Crystal, Space group, Theory, Remark, Directionally averaged hole effective mass (harmonic mean) [m0]
Be5CdO6, Cm, LDA, doubtful, 1.833